Computed values

- Si(111) with a monolayer of Cl (one on each outermost Si atom), etch step (*Si)3SiCl + MeOH(g) → (*Si)3Si(OCH3) + HCl(g) (MeOH replacing Cl), A$_{cell}$ = 1.15 nm²: transition-state theory on rev-vdW-DF2//r2SCAN+rVV10 (remark: r2SCAN+rVV10 missed its lab check on barriers) log10 of the reaction rate per free site in s⁻¹ from the gas phase at 1 Torr and 25 °C -23.5, log10 of the reaction rate per free site in s⁻¹ from the gas phase at 1 Torr and 250 °C -13.2, log10 of the reaction rate per free site in s⁻¹ from the gas phase at 1 Torr and 600 °C -7.5, log10 of the forward rate constant (s⁻¹) at 25 °C, starting from the adsorbed reactant -15.7, log10 of the forward rate constant (s⁻¹) at 250 °C, starting from the adsorbed reactant -4.4
- α-cristobalite SiO$_2$(101) with single silanols (one OH per surface Si) at 4.9 per nm², reaction O-MoCl4* + SiH4 → O-MoHCl3* + SiH3Cl (ligand swap with a co-reactant; following O-H* + MoCl5 → O-MoCl4* + HCl; the grafted Mo is bonded to one O of the surface), in-plane supercell area 1.63 nm²: transition-state theory on HSE06-D3(BJ)//r2SCAN+rVV10 (remark: not checked against measurements) log10 of the reaction rate per free site in s⁻¹ from the gas at 1 Torr and 100 °C -4.1, log10 of the reaction rate per free site in s⁻¹ from the gas at 1 Torr and 200 °C -2.8, log10 of the reaction rate per free site in s⁻¹ from the gas at 1 Torr and 300 °C -1.9, log10 of the reaction rate per free site in s⁻¹ from the gas at 1 Torr and 400 °C -1.2, base-10 logarithm of the rate constant (s⁻¹) at 100 °C, with the adsorbed state as the initial state 4.0